Computed values

the gas-phase oxygen transfer PtCl2(CO)2 + N2O → PtOCl2(CO)2 + N2 was studied in ωB97X-D3(BJ), where its q_Hirshfeld(Pt) in the first reactant equals 0.33 e, its internuclear distance of the reacting N–O bond in the second reactant equals 1.18 angstrom, its Mayer bond order (MBO) of the reactive N–O bond in the second reactant equals 1.74 and its Hirshfeld charge of the reacting N atom in the second reactant equals 0.22 e.